First-principles data

amorphous SiO2 with 4.1 OH per nm², reaction O-H* + Hf(NMe2)4 → O-Hf(NMe2)3* + HNMe2 (Hf(NMe2)4 = tetrakis(dimethylamido)hafnium) at a full inhibitor layer of trimethoxy(phenyl)silane (bound by SiPh(OMe)3 + H* → SiC8H11O2* + CH4O; 2.1 per nm²), less one molecule per cell,, 1.45 nm² cell, gas at 10 Pa; transition-state theory on ωB97M-V//r2SCAN+rVV10 (remark: not checked against measurements; one patch of a glass that a learned potential made; the reference layer relaxed to a lower form; the slab has a lower form; with estimated vibrations); Arrhenius activation energy of desorption of the gaseous product (250 °C) 0.77 eV; log10 of the rate constant of desorption of the gaseous product in s⁻¹ (250 °C) 8.6
amorphous Si3N4 with 4.3 NH2 and 4.3 NH per nm², reaction N-H* + MoOF4 → N-MoOF3* + HF, 1.16 nm² cell, gas at 10 Pa; transition-state theory on r2SCAN+rVV10 (remark: not checked against measurements; its edge-sharing tetrahedra may be unusually reactive; one patch of a glass that a learned potential made; the slab has a lower form; with estimated vibrations); Arrhenius activation energy of desorption of the gaseous product (250 °C) 0.47 eV; log10 of the prefactor of desorption of the gaseous product in s⁻¹ (250 °C) 14.3; log10 of the rate constant of desorption of the gaseous product in s⁻¹ (250 °C) 9.8
amorphous HfO₂ with 6.7 OH per 100 Å² of surface, reaction OH* + Hthd → thd* + H2O (Hthd = 2,2,6,6-tetramethyl-3,5-heptanedione (enol)), 2.39 nm² cell, gas at 10 Pa; transition-state theory on optB88-vdW//r2SCAN+rVV10 (remark: not checked against measurements; one patch of a glass that a learned potential made; other bonds change too; with estimated vibrations); Arrhenius activation energy of desorption of the gaseous product (250 °C) 0.80 eV; log10 of the rate constant of desorption of the gaseous product in s⁻¹ (250 °C) 8.0
clean Cu(111), reaction [C2H5O]* + Hf(OtBu)4 → OtBu* + [C2H5O]Hf(OtBu)3 (Hf(OtBu)4 = tetrakis(tert-butoxo)hafnium) at a full inhibitor layer of ethanol (bound by EtOH → C2H5O* + ½ H2; 4.7 per nm²), less one molecule per cell,, 1.48 nm² cell, gas at 10 Pa; transition-state theory on optB88-vdW//r2SCAN+rVV10 (remark: not checked against measurements; with estimated vibrations); Arrhenius activation energy of desorption of the gaseous product (250 °C) 1.36 eV; log10 of the rate constant of desorption of the gaseous product in s⁻¹ (250 °C) 5.9